{"formula": "Bi3AlSe6 (bismuth aluminum selenide)", "sg": "#36", "xc": "r²SCAN+rVV10", "effective electron mass in the a direction [mₑ]": 0.21, "electron effective mass me* along the b direction [mₑ]": 0.29, "conduction-band effective mass along c [mₑ]": 0.96}
{"formula": "NaSbO2F2", "sg": "P21/c", "xc": "r2SCAN meta-GGA", "electron effective mass me* at 4° from c [mₑ]": 0.51, "electron effective mass me* along the b direction [mₑ]": 0.54, "effective electron mass at 4° to the a* axis [mₑ]": 0.86}
{"formula": "BaEuCu2Se2F2", "sg": "P4mm", "xc": "r2SCAN meta-GGA", "electron effective mass in the ab plane [mₑ]": 0.28, "conduction-band effective mass along c [mₑ]": 0.47}
{"formula": "Ba4Pt3O9", "sg": "P1", "xc": "r2SCAN meta-GGA", "effective electron mass at 5° to the a* axis [mₑ]": 2.5, "electron effective mass me* at 6° from c [mₑ]": 7.0, "conduction-band effective mass 7° off the ac-plane normal [mₑ]": 16}